{"compound": "bare Cu2O(111)", "system": "surface Cu atom (bonded to 2 H and O, and to Si of the adsorbate; 0.3 Å below the adsorbate-free surface's top heavy atom) beside reacted SiH3(NiPr2) (split into C6H16NSi (on Cu and O) and H (on Cu)), coverage 0.81 per nm²", "method": "r2SCAN+rVV10", "remark": "another termination may be more stable; the surface is metastable, as it has a lower form; includes a rearrangement of the slab; other products may be lower", "shortest Cu-H bond distance [Å]": 1.67, "longest Cu-H bond distance [Å]": 1.78, "bond length d(Cu-O) [Å]": 1.92, "interatomic distance of the Cu-Si bond (substrate to adsorbate) [Å]": 2.80}